First-principles data

## perovskite-phase LaScO$_{3}$, biaxially strained (001) film, ε = +2%, space group P21/m, pseudo-cubic frame with a ≤ b
PBEsol on r2SCAN+rVV10 geometries results
remark: not checked against measurements
a-axis Born effective charge averaged over the La atoms: 3.94 e
average Born effective charge of La along the b axis: 4.32 e
⟨Z*$_{cc}$⟩ of La: 4.27 e
a-axis Born effective charge averaged over the Sc atoms: 4.00 e
average Born effective charge of Sc along the b axis: 3.99 e
⟨Z*$_{cc}$⟩ of Sc: 4.17 e